We ran r²SCAN+rVV10 on NbNiS2 (space group P21/c) and found that its formation energy is -0.85 eV per atom.